monoclinic CdBe$_{2}$Se$_{3}$ in Cc | MACE-MPA-0 (machine-learned potential) | energy of formation -0.69 eV per atom
triclinic Sn$_{2}$PtPdS$_{8}$ in P$\bar{1}$ | mTASK | mean electron mass 0.70 electron masses
rhombohedral BiSrBaAsO$_{6}$ in R3 | DFT-PBEsol | volume 14.0 Å³ per atom
Sr2AlFeO6 in Fm-3m | DFT (LDA) (remark: not the ground state) | density of states within about 0.4 eV of the Fermi level 0.243 states/eV per atom | spin polarisation near the Fermi level -53.76 % | largest spin moment on one atom 2.087 μB
weberite-type TaLa$_{3}$O$_{7}$, +1% uniaxial strain along [100], other dimensions held | N12 | computed band gap 3.50 eV [experimental value: unstrained TaLa3O7 (orthorhombic weberite, Cmcm): band gap 4.6 eV]
LaBiAl2O6 in Imm2, +3% uniaxial strain along [100], other dimensions held | DFT (r2SCAN) (remark: without LO-TO splitting) | top optical phonon 738 cm⁻¹
cubic PtZnAs in F$\bar{4}$3m, on the lattice of MgPtAs | DFT-PBEsol | density of states within about 0.2 eV of the Fermi level 0.401 states/eV per atom | mean Fermi velocity 7.417 10⁵ m/s | Drude plasma energy (mean over directions) 5.810 eV | resistivity times mean free path, ρλ (mean over directions) 11.59 10⁻¹⁶ Ω m²
orthorhombic SO$_{2}$ in P2$_{1}$2$_{1}$2$_{1}$, at 8 GPa | B3LYP | computed band gap 3.70 eV